First-principles data

Formula & Symmetry & System & Method & Remark & Surface energy σ [J m-2] \\
\hline
(110)-oriented GaCoZr$_4$ surface & P4/mcc, No. 124 & 9.2-Å-thick slab & DFT (PBEsol) & - & 1.9 \\
(110)-oriented La$_3$Ba surface & P4/mmm, No. 123 & 5.2-Å-thick slab & DFT (PBEsol) & - & 0.7 \\
La7Bi3N2 & Cmmm & (010) surface, 12.7 Å film & DFT (r2SCAN) & - & 0.2 \\
Ta4Ir5Zn & P4/mmm & (101) surface, 11.4 Å film & DFT (r2SCAN) & - & 2.9 \\
(10$\bar{1}$0)-oriented Al$_3$AuY$_3$Si$_2$ surface & P$\bar{6}$2m, No. 189 & 17.9-Å-thick slab & DFT (PBEsol) & - & 1.3 \\
Zr3FeCu & C2/m & (100) surface, 3.9 Å film & HSE03 & doubtful: it includes the strain energy of another functional's geometry & 1.8 \\
(11$\bar{2}$0)-oriented AlIn$_3$N$_3$P surface & P3m1, No. 156 & 3.5-Å-thick slab & DFT (PBEsol) & - & 0.6 \\
(11$\bar{2}$0)-oriented RuMoNbC surface & P$\bar{6}$m2, No. 187 & 6.0-Å-thick slab & PET-MAD-S 1.6 (machine-learned potential) & - & 2.8 \\
(10$\bar{1}$0)-oriented Mn$_3$Ta$_2$Si surface & P6$_3$/mmc, No. 194 & 12.5-Å-thick slab & HISS & doubtful: it includes the strain energy of another functional's geometry & 2.2 \\
(001)-oriented FeCa$_3$N$_3$ surface & Cmcm, No. 63 & 9.9-Å-thick slab & hybrid DFT (HSE06) & doubtful: it includes the strain energy of another functional's geometry & 0.9 \\
(11$\bar{2}$0)-oriented SnSc$_4$C$_2$Se surface & P$\bar{6}$m2, No. 187 & 5.1-Å-thick slab & hybrid DFT (HSE06) & doubtful: it includes the strain energy of another functional's geometry & 1.6 \\
(100)-oriented Ga$_2$InAs$_3$ surface & C2, No. 5 & 18.4-Å-thick slab & DFT (PBEsol) & - & 0.6 \\
(100)-oriented AuBa$_2$Se surface & Cmcm, No. 63 & 11.3-Å-thick slab & hybrid DFT (HSE06) & doubtful: it includes the strain energy of another functional's geometry & 0.6 \\
(100)-oriented AlNi$_5$Pt$_6$ surface & C2/m, No. 12 & 12.9-Å-thick slab & EAM (force field) & - & 2.4 \\
CdSnO3 & Pnma & (100) surface, 11.2 Å film & hybrid DFT (HSE06) & - & 1.2 \\
(010)-oriented Sn$_2$CuPdLa surface & P2$_1$/m, No. 11 & 8.9-Å-thick slab & hybrid DFT (HSE06) & doubtful: it includes the strain energy of another functional's geometry & 1.1 \\
ScRuIn & I4mm & (110) surface, 4.7 Å film & PET-OMat-S (machine-learned potential) & - & 1.2 \\
(10$\bar{1}$1)-oriented ULi$_6$O$_6$ surface & R$\bar{3}$m, No. 166 & 5.2-Å-thick slab & r²SCAN+SOC & - & 0.5 \\
(010)-oriented Al$_4$RhIr surface & C2/m, No. 12 & 5.4-Å-thick slab & vdW-DF3-opt2 & doubtful: it includes the strain energy of another functional's geometry & 2.4 \\
(100)-oriented RhMnCaP$_2$ surface & I$\bar{4}$m2, No. 119 & 7.9-Å-thick slab & DFT (LDA) & doubtful: it includes the strain energy of another functional's geometry & 2.0 \\
(110)-oriented MnP-type PtGe surface & - & 9.4-Å-thick slab & MS0 & doubtful: it includes the strain energy of another functional's geometry & 1.4 \\
(110)-oriented Ni$_2$Ta$_3$ surface & I4/mmm, No. 139 & 4.5-Å-thick slab & DFT (PBEsol) & - & 2.5 \\
PbSnSe2 & P4/nmm & (100) surface, 8.7 Å film & DFT (r2SCAN) & doubtful: this method may have relaxed the cell to another structure than the given one & 0.2 \\
(100)-oriented PbZrO$_4$ surface & I4$_1$md, No. 109 & 10.4-Å-thick slab & DFT (r2SCAN) & - & 1.0 \\